Computed values

With DFT-PBEsol, we obtain for orthorhombic InGaNSb [Pmn2_1, No. 31] a density of states within about 0.2 eV of the Fermi level of 0.269 states/eV per atom, a shear modulus (Hill average) of 31.82 GPa, a Young's modulus (Hill average) of 84.07 GPa, a Poisson's ratio (Hill average) of 0.321, a longitudinal speed of sound in a polycrystal of 4.182 km/s and a transverse speed of sound in a polycrystal of 2.147 km/s.
Calculations on tetragonal Mg2CdZnTe4 [I-4, No. 82] with DD-RSH-CAM yield a calculated band gap of 2.8 eV.
With rVV10, we obtain for orthorhombic Li2MgBr4 [Cmmm, No. 65] (strained +2.25% in shear between [100] and [001]) a lowest optical phonon at the zone centre (negative if imaginary) of 67.96 cm⁻¹.
Calculations on rhombohedral ScAgSe2 [R3m, No. 160] with DFT-PBEsol yield a volume of 23 Å³/atom.
Calculations on RuPtP [F-43m] with DFT-PBEsol yield an elastic constant C44 of 60.28 GPa, a Drude plasma energy (mean over directions) of 6.882 eV, a resistivity times mean free path, ρλ (mean over directions) of 9.294 10⁻¹⁶ Ω m², a Poisson's ratio (Hill average) of 0.329, a longitudinal speed of sound in a polycrystal of 5.590 km/s and a transverse speed of sound in a polycrystal of 2.822 km/s.
With DFT-PBEsol, we obtain for tetragonal Zn5SSe4 [I-4, No. 82] a mean electron effective mass of 0.11 m_e.
Calculations on tetragonal Ni2CuIn [I4/mmm, No. 139] with DFT-r2SCAN yield a lowest optical phonon at the zone centre (negative if imaginary) of 146.8 cm⁻¹, a resistivity from phonons at 300 K (in the basal plane) of 6.276 μΩ cm, a resistivity from phonons at 300 K (along c) of 2.937 μΩ cm, an electron-phonon coupling constant λ of 0.134 and an electrons' mean free path at 300 K of 23.16 nm.
Calculations on monoclinic Sr2CdPbTe4 [P2/m, No. 10] with PET-OMAD-S (machine-learned potential) yield a shear modulus (Hill average) of 19.17 GPa, a Young's modulus (Hill average) of 49.40 GPa, a Poisson's ratio (Hill average) of 0.288, a longitudinal speed of sound in a polycrystal of 3.207 km/s, a transverse speed of sound in a polycrystal of 1.749 km/s and an elastic Debye temperature of 180.5 K.
With DFT (LDA), we obtain for cubic LiYPtSi [F-43m, No. 216] (remark: without LO-TO splitting) a highest zone-center phonon frequency of 357 cm-1.
With PBEsol+D3(BJ), we obtain for trigonal In2GaN3 [P-3m1, No. 164] (at 15 GPa) a calculated smallest direct gap of 1.121 eV.
Calculations on 9R-BaRuO3 (uniaxial strain ∥ [0001]: -1.6%) with DFT-r2SCAN yield a density of states within about 0.4 eV of the Fermi level of 0.598 states/eV per atom, an energy relative to the unstrained cell of 2.472 meV/atom and a uniaxial stress, positive in tension of -3.599 GPa.
With GAM, we obtain for cubic ReCu4In [F-43m, No. 216] a formation energy of 0.3 eV/atom.